First-principles data

[HSE06] ferroelectric orthorhombic HfO2, Si_Hf-N_O complex, charge 0, spin 1/2, on the O site with 3 Hf at a mean 2.10 Å, about C1 symmetry, nucleus: O with 3 Hf at 2.01 to 2.16 Å, 2.88 Å from the atom with the most spin (remark: this charge is never the stable one; the electron may be partly the host's own): N_p↑ − N_p↓ in the atom's PAW sphere = 0.013 electrons
[r2SCAN+rVV10//rev-vdW-DF2] OOH adsorbed on Rh(111) precovered with 6.0 Cl per nm², 1.01 nm² cell (remark: the same calculation in rev-vdW-DF2 missed its lab check on clean surfaces; an adsorbed state may be short-lived; a bond is so stretched that an adsorbate may be little more than its pieces; includes a transfer of charge that depends on the cell, and is probably overstated; the slab's lower magnetic state isn't used): change in adsorption energy relative to the clean surface (positive = weaker binding) = 0.40 eV
[B3LYP-D4/C-PCM] cleavage of the Si–Ge bond by aqueous OH⁻ in the Si(OH)2F-GeH3 cluster model of SiGe, 3 further explicit waters, etchant at 1 mol/L, associative path (remark: this method missed its lab check; ωB97M-V's barriers for Ge and SiGe are far above those from measured etch rates): Gibbs free energy rise ΔG (25 °C, between the two barrier-defining points of ωB97M-V) = 56.2 kJ mol⁻¹
[PBEsol (partly with r2SCAN force constants) + T-matrix and Boltzmann transport] alpha-Ga2O3 (R-3c), S on O's site, neutral, 1e20 defects/cm³, 300 K, relaxation-time approximation (remark: the same calculation in r2SCAN missed its lab check): upper cutoff frequency for 50% of the cumulative phonon thermal conductivity = 2.4 THz, cutoff phonon mean free path for 50% accumulation of κ_lat = 65 nm
[r2SCAN+rVV10] tetragonal SrTiO3(001) (TiO2 termination), clean at the outset, carrying 0.8 adsorbed HBr per nm², 1.21 nm² cell (remark: from a provisional projection): mean ICOHP of the intact back bonds to Sr, Ti before the modification (surface O bonded to 1 H of the added atoms) = -2.64 eV, mean ICOHP of the intact back bonds to Sr, Ti after the modification (surface O bonded to 1 H of the added atoms) = -1.51 eV
[HSE06] O-site F in amorphous Ga-Zn mixed oxide ([Ga]:[Zn] = 2:1), at an O site originally bonded to Ga at 1.84 Å, Ga at 1.88 Å, Zn at 1.96 Å (remark: a learned potential made the glass; not checked against measurements; one site in one model; includes a lasting rearrangement of the glass): energy of the oxygen vacancy filling reaction with half a molecule of F2 (defect charge 0 unfilled and +1 filled, Fermi level at the conduction band minimum, negative if favoured) = -4.26 eV, energy of the oxygen vacancy filling reaction with half a molecule of F2 (defect charge +2 unfilled and +1 filled, Fermi level at the conduction band minimum, negative if favoured) = -5.43 eV
[r²SCAN] amorphous multicomponent oxide with In, Ga and Zn cations in a mole ratio of 1:4:1, O atom (bonded to 1 In and 3 Ga; 2.77 Å from the defect) at an O vacancy holding two H (charge +2; as one H on metal and a hydroxyl; the missing O was bonded to 3 Ga and 1 Zn; nearest metals Ga at 1.8 Å, Ga at 2.0 Å, Ga at 2.4 Å, Zn at 2.7 Å and Ga at 3.5 Å) (remark: such values missed their lab check; a learned potential made the glass): ¹⁷O QCC (C_Q) = 3.72 MHz, electric field gradient asymmetry parameter = 0.69
[rev-vdW-DF2] Pt(CH3)3Cp adsorbed on Si-terminated PtSi(011) (axes b < a < c) precovered with 3.8 CH3 per nm², 1.58 nm² cell (remark: this method missed its lab check on clean surfaces; it binds differently on the clean surface): change in adsorption energy relative to the clean surface (positive = weaker binding) = -0.74 eV
[r²SCAN] GaN, Mn_Ga-Ge_Ga complex, in its lowest form at each charge (remark: not checked against measurements): (1+/0) CTL above the VBM = 1.03 eV, ∂(ε(+1/0) − E_VBM)/∂P = 12 meV/GPa, shift per unit pressure of the (+1/0) trap depth measured from the conduction band edge, E_C − E_T = 24 meV/GPa
[r²SCAN] wz-CdS (P6_3mc) with 1.39% I substitution on the S sublattice, 2.8×10²⁰ cm⁻³, periodic array of neutral dopants, at the undoped r2SCAN+rVV10 lattice, no spin-orbit coupling (remark: not checked against measurements): folding-corrected band slope dE/dk at the Fermi surface relative to the undoped band's = 1, spectral weight of the band crossing E_F after unfolding = 99 %, relative I weight in the band's Fermi-surface states = 0.6 %, site-projected band weight at the Fermi surface (replaced atom, before doping) = 0.7 %
[r2SCAN on HSE06 geometries] alpha-Al2O3 (R-3c), Mg on Al's site next to Y on Al's site, charge +1, spin 1, about C1 symmetry, nucleus: Al with 6 O at 1.83 to 2.01 Å, 1.88 Å from the atom with the most spin (remark: the isotropic part lacks core polarization): a_iso(²⁷Al) = -11.2 MHz, ²⁷Al anisotropic hyperfine constant b (A∥ = a + 2b) = 0.41 MHz
[r2SCAN ΔSCF on r2SCAN+rVV10 geometries] (0001) face of ruthenium with 25% of its hcp hollows filled by oxygen in a 2×2 superstructure, C atom (bonded to 2 H and 2 F) of intact adsorbed CH2F2, coverage 0.99 per nm² (remark: its lab check passed, but had no case like this): C 1s core-level binding energy relative to E_F (calibrated against one experimental peak) = 289.28 eV
[HSE06] wurtzite AlN (P63mc), Ge on Al's site next to Si on Al's site, charge -1, spin 1/2, about Cs symmetry, nucleus: Al with 4 N at 1.83 to 1.95 Å, 3.24 Å from the atom with the most spin, mean of 2 alike (remark: this charge is never the stable one; the isotropic part lacks core polarization): a_iso(²⁷Al) = 8.77 MHz, ²⁷Al anisotropic hyperfine constant b (A∥ = a + 2b) = 0.69 MHz
[PBEsol] aluminum cluster (n = 5) on a bare RuO2(110) substrate, lowest flat-lying form (remark: the slab's magnetism may be an artefact; the flat form isn't level): shortest Al-Al distance in the cluster = 2.62 angstrom, distance to the nearest surface O atom = 1.84 angstrom, Q_Bader of the cluster = 6.89 e, m_s of the cluster (Hirshfeld, net) = 0.0 μB, E_adh, frozen free-cluster reference (positive = bound) = 15.13 eV
[HISS] an As dangling bond (backed by two Ga and one Al) with added F near the interface of Al2O3 on As-terminated GaAs(001), 1.0 Å into the GaAs from interface 2, the lower As-terminated (001) face of GaAs against Al2O3 (remark: one site in one model; the site was built around H, so may be tight; a lower structure may be missing; the passivant also bonds to other atoms; not checked against measurements): E_bind(F) (relative to the isolated atom, ε_F at the VBM of GaAs, positive if exothermic) = 2.82 eV
[r2SCAN+rVV10] single adatom of Ta on a one-layer-thick MoTe2 sheet (remark: this method missed its lab check on metal adatoms; may depend on the cell and k-mesh; one such structure, met by chance): adsorption energy from the free atom, once it has entered or rearranged the surface = -5.506 eV
[r²SCAN] an O vacancy near the interface of HfO2 on Si(001), 2.7 Å into the amorphous HfO2 from interface 1, the upper (001) face of Si against HfO2 (remark: one site in one model; one charge is only metastable; a nearby site is lower; a lower state of another sort isn't counted; a lower structure may be missing; the same calculation in HSE06 missed its lab check): thermodynamic transition level ε(+2/+1) relative to the Si valence band maximum = 1.32 eV, thermodynamic transition level ε(+2/0) relative to the Si valence band maximum = 1.19 eV
[r2SCAN+rVV10 + harmonic transition-state theory on rescaled r2SCAN geometries and vibrations] cubic TaC (Fm-3m, cubic), argon interstitial migration, at rest Ar takes a site of C and pushes that atom out, under 1 bar of Ar, as if the solution stayed dilute and no compound formed (remark: not checked against measurements; the small cell strains the interstitial, raising its energy; the small cell strains the saddle, raising its energy; a lower path may have been missed): log10 permeability in atoms/(m·s) at 100 °C = -223.0, log10 permeability in atoms/(m·s) at 400 °C = -116.9, log10 permeability in atoms/(m·s) at 800 °C = -67.6
[r2SCAN+rVV10] 4H-SiC(000-1):H (one H per top C atom) following adsorption of 4.1 HCl per square nanometre, 0.98 nm² cell (remark: a rebuilt layer, which a real surface needn't reach; on the hexagonally stacked one of this polytype's two terraces): q_C from Bader analysis before modification, averaged over surface C that will bond to 1 added H = -2.54 e, final-state mean Bader charge of surface carbon bonded to 1 added H = -1.82 e, pre-modification average C–Si back-bond distance (bonds that remain unbroken) at surface C sites that bind 1 added H = 1.879 angstrom, ⟨d(C–Si)⟩ of the intact back bonds after modification for surface C bonded to 1 of the added H atoms = 1.867 angstrom
[HSE06] cubic Ga7AlAs8 (F-43m, cubic), Ba_Ga defect, an ordered alloy, on the 24g site with 4 As neighbours at a mean 2.46 Å (remark: not checked against measurements): highest stable charge state = 1 e, lowest stable defect charge state = -1 e
[DD-PBE0 on r2SCAN geometries] extra Ca atom in amorphous phosphosilicate with eight Si per P, charge 0, mean over cells' lowest sites (remark: not checked against measurements; the glass is a bond-switching model): solution energy relative to an isolated Ca atom = -4.30 eV
[r²SCAN] amorphous multicomponent oxide with In, Ga and Zn cations in a mole ratio of 5:1:3, In atom (bonded to 6 O; 3.61 Å from the defect) at interstitial H (charge +1; as a hydroxyl; nearest metals Zn at 2.6 Å, In at 2.6 Å, In at 2.7 Å, In at 2.7 Å and In at 2.8 Å) (remark: not checked against measurements; a learned potential made the glass; without the cell's charged background, about 0.2 eV higher per unit of positive charge; with the core hole its sign may differ): initial-state In 1s core-level shift (CLS) from the mean In binding energy in the defect-free film = 0.03 eV, initial-state In 1s core-level shift (CLS) from the same atom's binding energy in the pristine structure = -0.07 eV
[r2SCAN+rVV10] amorphous SiO2 surface with 1.4 free OH/nm², etch step (*O)3SiF + HF(g) → (*O)2SiF2 + *OH (HF breaking the Si-O back bond, with a neighbouring group of the surface as the proton's relay), at the Si that starts bonded to F at 1.58, O at 1.63, O at 1.63 and O at 1.65 Å, whose 1.63 Å bond breaks, 1.45 nm² cell (remark: not checked against measurements; one patch of a glass that a learned potential made; one site of one small amorphous model; other bonds change too; the surface is metastable, as it has a lower form): product energy minus the sum of the isolated reactant energies = -1.32 eV
[HSE06 on r2SCAN geometries] BP (F-43m) with Se replacing 1.56% of the P atoms (6.7×10²⁰ cm⁻³), periodic array of neutral dopants, at the undoped r2SCAN lattice, no spin-orbit coupling (remark: this method missed its lab check): calculated shift in bandgap energy from the undoped to the doped crystal (host-like band edges) = -0.036 eV
[HSE06 on r2SCAN geometries] a-InGaZnO4 (cooling rate 3 K/ps), O atom (bonded to 3 In and 1 Ga; 3.21 Å from the defect) at an O vacancy (charge +2; the missing O was bonded to 2 In and 1 Ga; nearest metals In at 2.0 Å, Ga at 2.1 Å, Ga at 2.5 Å, In at 2.7 Å and Ga at 3.3 Å) (remark: such values missed their lab check; a learned potential made the glass; the sign means little, as η is near 1): ¹⁷O QCC (C_Q) = -1.76 MHz
[HSE06] InAl7N8 (Cm), Sr on In's site, an ordered alloy (remark: not checked against measurements): ZPL (e⁻ capture at q = 0) = 3.06 eV, relaxation energy E_rel (electron capture, initial charge 0) = 0.83 eV, average phonon energy ⟨ħω⟩ for electron trapping at a defect of charge 0 = 70 meV, lower-bound estimate of the Huang–Rhys parameter S for electron trapping in charge state 0 = 11.9, classical NMP barrier (e⁻ capture, initial charge state 0) = 1.51 eV, vertical emission energy for radiative electron capture by the 0 state = 2.23 eV
[r²SCAN] am-In2O3, In atom (neighbours O at 2.08, 2.09, 2.17, 2.20, 2.25 and 2.42 Å; nearest metal In at 3.07 Å; 2.6 Å from the defect) at interstitial H (charge +1; as a hydroxyl; nearest metals In at 2.5 Å, In at 2.6 Å, In at 2.7 Å, In at 2.8 Å and In at 2.9 Å) (remark: such values missed their lab check, which had only other elements; a learned potential made the glass): ¹¹⁵In NMR quadrupolar coupling parameter C_Q = 268 MHz, electric field gradient asymmetry parameter = 0.82
[LAK on r2SCAN geometries] amorphous indium gallium oxide with an atomic In:Ga ratio of 1:2, In atom (bonded to 6 O; 2.77 Å from the defect) at an O vacancy holding two H (charge 0; as two H on metals; the missing O was bonded to 1 In and 2 Ga; nearest metals Ga at 2.0 Å, Ga at 2.2 Å, In at 2.3 Å, Ga at 2.8 Å and Ga at 3.5 Å) (remark: such values missed their lab check, which had only other elements; a learned potential made the glass): ¹¹⁵In NMR quadrupolar coupling parameter C_Q = -199 MHz
[DD-RSH-CAM] tetragonal GaAlSb2 (P-4m2, tetragonal), C_i defect, an ordered alloy (remark: a lower state may be missing; this method missed its lab check): highest stable charge state = 1 e
[rev-vdW-DF2] the reaction SiCl2F* → SiClF* + Cl* on Si-terminated Mo5Si3(110) (remark: this method missed its lab check): forward barrier E_a,fwd, referenced to the adsorbed reactant = 0.31 eV
[r²SCAN] amorphous multicomponent oxide with In, Ga and Zn cations in a mole ratio of 5:1:6, In atom (with a share of the trapped electrons; neighbours O at 2.16, 2.23 and 2.29 Å; nearest metal Zn at 2.89 Å; 2.73 Å from the defect) at interstitial H (charge -1; as a hydroxyl; nearest metals Zn at 2.5 Å, Zn at 2.6 Å, Ga at 2.7 Å, In at 2.7 Å and In at 2.8 Å) (remark: such values missed their lab check, which had only other elements; a learned potential made the glass; it may ionize in a larger cell; metals trap two of the electrons, and in HSE06 such forms are almost never as stable as charge +1; includes a lasting rearrangement of the glass; the sign means little, as η is near 1): ¹¹⁵In NMR quadrupolar coupling parameter C_Q = 239 MHz, electric field gradient asymmetry parameter = 0.85
[HISS] SiO2/Si0.75Ge0.25(001) interface with the Si0.75Ge0.25 strained to Si, Si dangling bond (backed by two Si and one Ge, a centre of the Pb family) with added Cl near the interface, 0.9 Å into the Si0.75Ge0.25 from interface 1 (remark: one site in one model; the site was built around H, so may be tight; a lower structure may be missing; not checked against measurements): passivation energy referenced to molecular Cl2 (negative = exothermic, E_F at mid-gap of Si0.75Ge0.25) = -2.66 eV, ΔE_pass for HCl → 1/2 H2 passivation (exothermic < 0), E_F at midgap of Si0.75Ge0.25 = -1.64 eV